DFT results

| Formula | Space group | System | Functional | Remark | Result |
|---|---|---|---|---|---|
| SrHgPI | #25 | - | PBE+D3(BJ) | without LO-TO splitting | highest optical phonon frequency at Γ 318 cm⁻¹ |
| titanium orthosilicate | #65 | - | DFT (LDA) | - | a 6.194 Å; b-axis lattice constant 6.242 Å; length of lattice vector c 2.770 Å; crystallographic density D_x 4.340 g/cc; mean nearest-neighbor separation 1.813 Å; shortest Si–neighbor distance in the first coordination shell 1.793 Å |
| Ba3Ti2SnO9 | #25 | - | SevenNet-0 (machine-learned potential) | - | formation energy from the elements -2.84 eV atom⁻¹ |
| InAlB2N4 | #156 | - | DFT (PBEsol) | doubtful | static dielectric constant ε_0 14.3 |
| Ga3AlN2P2 | #156 | - | PET-MAD-S 1.6 (machine-learned potential) | - | elastic stiffness constant C44 56.87 GPa; ν_H 0.267; Vickers hardness (empirical model) 9.826 GPa; longitudinal wave speed c_L in a polycrystal 6.800 km/s; transverse acoustic velocity v_T in polycrystalline form 3.836 km/s; elastic Debye temperature θ_D 511.6 K |
| WMoN2 | #187 | P-6m2 order with 62% unlike pairs | DFT (PBEsol) | doubtful: it includes the strain energy of another functional's geometry | energy relative to the P-6m2 ordering with 25% unlike pairs 1.995 meV per atom |
| Ga2AlNSb2 | I-4m2 | - | PET-MAD-S 1.6 (machine-learned potential) | - | bulk modulus B_0 68 GPa |
| BaPbRu2O6 | P4/nbm | - | LAK | doubtful: it includes the strain energy of another functional's geometry | energy relative to the ordered I-42m structure 5.804 meV per atom |
| Sc3B5N8 | P3m1 | - | PBE+D3(BJ) | - | volume per atom 10.0 A^3/atom |
| SnGe | #22 | - | SevenNet-l3i5 (machine-learned potential) | - | formation energy from the elements 0.16 eV atom⁻¹ |
| NbMoCN | #156 | -1.2% biaxial strain in the (0001) plane | WC | - | mean density of states in a window of roughly ±0.2 eV centred on E_F 0.277 states/eV per atom |
| Pb2ZrTiSe6 | #8 | - | r²SCANh | - | calculated band gap 0.97 eV |
| NbTiS4 | - | isolated sheet, on the lattice of NbWS4 | DFT (PBE) | without LO-TO splitting | highest optical phonon frequency at Γ 393 cm⁻¹ |
| CaSrTi2O6 | #99 | -3% biaxial strain in the (001) plane | DFT (PBE) | - | a 3.776 Å; length of lattice vector c 9.015 Å; crystallographic density D_x 4.127 g/cc; mean nearest-neighbor separation 1.984 Å; shortest Sr–neighbor distance in the first coordination shell 2.535 Å; maximum distance from Sr to its first-shell neighbors 3.436 Å |
| Ta2SnS6 | - | isolated sheet | DFT (LDA) | - | calculated band gap 0.00 eV |
| Sr2AlBiO6 | #123 | - | DFT (PBE) | - | volume per atom 13.7 A^3/atom |